Calculated properties

According to HSE06, the (100) face of NbTbBa₂O₆ (I4/m, No. 87) (8.9 Å thick) has an electron affinity of 2.00 eV.

At the PBEsol+D3 level, the (010) face of SnRbCl₃ (Amm2, No. 38) (15.2 Å thick) (remark: doubtful: the cells may differ in a second way, such as a distortion that only some of them made, so their differences needn't come from the stated change) shows an electron affinity of 3.10 eV.

According to PBEsol, a slab cut parallel to the (010) plane of ZnBeS₂ (thickness ≈ 12 Å, indexed as {10-10} in the underlying hexagonal cell, Te substituted for the outermost S) has an electron affinity of 3.05 eV.

According to N12, the (112̄0) face of TlLiKSb (R3m, No. 160) (4.7 Å thick) has an electron affinity of 2.48 eV.

At the HSE06 level, the (001) face of TaBa₂Li₃N₄ (C2/c, No. 15) (4.8 Å thick) shows an electron affinity of 0.92 eV.

According to LDA, an ultrathin sheet of CdVI₄ (C2/m, No. 12) (1L) has an electron affinity of 4.43 eV.

According to HSEsol, the (112̄0) face of SnPbMgSe₃ (P3m1, No. 156) (4.1 Å thick) has an electron affinity of 3.04 eV.

According to optPBE-vdW, the (010) face of Zn₂MgTe₃ (Cc, No. 9) (19.8 Å thick) has an electron affinity of 3.77 eV.